Calculated properties

InGaZnO4 in P2/m, Mn on Ga's site, Ga and Zn ordered in rows, charge +2, spin 1, about Cs symmetry by HSE06 => total gallium spin population 0.01 electrons, total indium spin population 0.01 electrons, total manganese spin population 2.05 electrons, total oxygen spin population -0.06 electrons, total zinc spin population 0.00 electrons